Q: What does DFT-r2SCAN give for an O atom (bonded to 3 Ga; to 4 Ga without the defect; 2.48 Å from the defect) at interstitial H (charge -1; as a hydroxyl; nearest metals Ga at 2.5 Å, Ga at 2.6 Å, Ga at 2.6 Å, Ga at 2.7 Å and Ga at 2.8 Å) in amorphous Ga-Zn oxide (Ga:Zn = 5:1) (remark: such values missed their lab check; a learned potential made the glass; metals trap two of the electrons, and in HSE06 such forms are almost never as stable as charge +1)?
A: The ¹⁷O quadrupole coupling C_Q (eQV_zz/h) is 5.14 MHz and the quadrupolar asymmetry is 0.32.